Simulation summary

PuPt$_{5}$ (F-43m, cubic) by PBEsol (remark: not the ground state) => lattice parameter along the a axis 7.415 Å